Simulation summary

At the DFT-HSE06 level, Rh substituting for Si (Rh_Si) in 4H-SiC in P6₃mc (4H polytype, charge 0, spin 1/2, on the hexagonal site of Si, about Cs symmetry, nucleus: C with 4 Si at 1.88 to 1.89 Å, 4.77 Å from the atom with the most spin, mean of 2 alike) shows an isotropic ¹³C hyperfine coupling a of 11.1 MHz, an axial ¹³C hyperfine coupling b (A∥ = a + 2b) of 1.38 MHz, a net spin on the atom (in its Voronoi cell) of 0.014 electrons, a net s spin on the atom (in its PAW sphere) of 0.002 electrons and a net p spin on the atom (in its PAW sphere) of 0.007 electrons. According to RPBE, a single O adatom on Pd(100) (remark: the same calculation in r2SCAN+rVV10 missed its lab check on barriers; the slab's magnetism may be an artefact) has a hopping diffusion barrier in the easiest direction of 0.126 eV.